Computed values

r²SCAN predicts that In-Zn-Ga-Sn-O glass (cation ratio In:Zn:Ga:Sn = 36:28:20:16) (remark: a learned potential made the glass) has a static dielectric constant of 14.3.